N on O's site next to Nb on Zr's site in monoclinic ZrO2 (space group P21/c) (charge -1, spin 1/2, on the O site with 4 Zr at a mean 2.21 Å, about C1 symmetry, nucleus: Zr with 6 O at 2.07 to 2.31 Å and 1 N at 2.19 Å, 3.34 Å from the atom with the most spin) was studied in HSE06 hybrid DFT (remark: not checked against measurements), where its CQ(⁹¹Zr) equals 32.3 MHz and its η_EFG equals 0.88.
Within r²SCAN on HSE06 geometries, the Al–La complex (Al(Zr)–La(Hf)) in ordered Hf0.5Zr0.5O2 (space group Pc) (polar orthorhombic phase, Hf and Zr in alternate (001) planes, charge -1, spin 1/2, about C1 symmetry, nucleus: Zr with 7 O at 2.02 to 2.36 Å, 3.66 Å from the atom with the most spin) (remark: this charge is never the stable one) is found to have a CQ(⁹¹Zr) of -28.4 MHz and a spin density integrated over the atom's Voronoi cell of -0.002 electrons.